* amorphous InGaZnO4 (cooled at 270 K/ps), Ga atom (bonded to 4 O; 3.71 Å from the defect) at interstitial H (charge -1; as a hydroxyl; nearest metals Zn at 2.4 Å, Ga at 2.4 Å, Ga at 2.5 Å, In at 2.7 Å and Zn at 2.7 Å): DFT (r2SCAN) (remark: such values missed their lab check; a learned potential made the glass; the structure isn't a minimum in HSE06; it may ionize in a larger cell; metals trap two of the electrons, and in HSE06 such forms are almost never as stable as charge +1) ⁷¹Ga QCC (C_Q) -13.9 MHz, quadrupolar asymmetry parameter η_Q 0.70